## amorphous Ga-Zn oxide (Ga:Zn = 1:5), O atom (bonded to 4 Zn; 3.25 Å from the defect) at an O vacancy (charge 0; the missing O was bonded to 4 Zn; nearest metals Zn at 1.6 Å, Zn at 1.7 Å, Zn at 1.7 Å, Zn at 1.9 Å and Zn at 3.7 Å)
r2SCAN meta-GGA results
remark: not checked against measurements; a learned potential made the glass; with the core hole its sign may differ
initial-state O 1s binding-energy shift (relative to its element's mean in the defect-free film): 0.01 eV
initial-state O 1s binding-energy shift (relative to the same atom without the defect): 0.00 eV